First-principles data

crystal	symmetry	case	theory	remark	energy of substitution [eV]
TiZrHfSe6	P3m1	Sb replacing Zr (Sb_Zr), 1 in 4	rev-vdW-DF2	doubtful: it includes the strain energy of another functional's geometry	4.44
willemite-II silicon nitride	-	Ce replacing Si (Ce_Si), 1 in 24	PBE+D3(BJ)	doubtful: it includes the strain energy of another functional's geometry	1.90
B2NP	R3m	Ge substituting for B (next to 1 N), 1 in 26	PBEsol	-	5.44
pyrite-type NiS2	Pa-3	P substituting for S, 1 in 16	MACE-MPA-0 (machine-learned potential)	-	-0.42
AlGa3In2N6	P3m1	C replacing N (C_N) (site 3 of 6), 1 in 24	MACE-MPA-0 (machine-learned potential)	-	2.18
ordered W0.75Mo0.25Si2	Pmmm	Ni replacing Si (Ni_Si) (next to 1 Mo, 5 Si and 4 W), 1 in 16	PET-OMat-S (machine-learned potential)	-	1.34
pentatantalum trisilicide	Fmmm	Sb replacing Si (Sb_Si) (10-fold site), 1 in 12	optB88-vdW	doubtful: it includes the strain energy of another functional's geometry	2.07
MnSe	R-3m	P substituting for Se, 1 in 14	rSCAN	doubtful: it includes the strain energy of another functional's geometry	2.06
HgCs2S2	P21/c	Al replacing Hg (Al_Hg), 1 in 6	PBEsol	-	0.70
cotunnite-type barium hydride	-	La replacing Ba (La_Ba), 1 in 8	r²SCAN+D3(BJ)	doubtful: it includes the strain energy of another functional's geometry	0.66
Si3Se2O4	C2	Sb substituting for Si (4-fold site), 1 in 9	PET-OMat-S (machine-learned potential)	-	2.52
MoSSe	P-6m2	As substituting for Se, 1 in 8	rVV10	-	1.46
MgCdPI	P3m1	S substituting for P, under -1% of biaxial strain in the (0001) plane (on the ordered crystal's own axes), 1 in 9	RPBE	doubtful: it includes the strain energy of another functional's geometry	-0.21
rock-salt HfC	Fm-3m	Sc substituting for Hf, 1 in 16	MACE-MPA-0 (machine-learned potential)	-	1.14
hexagonal tungsten carbide	-	B replacing C (B_C), under -3% of biaxial strain in the (0001) plane, 1 in 18	LDA	doubtful: it includes the strain energy of another functional's geometry	0.89
orthorhombic platinum monogermanide	-	As replacing Ge (As_Ge), 1 in 16	rev-vdW-DF2	doubtful: it includes the strain energy of another functional's geometry	0.62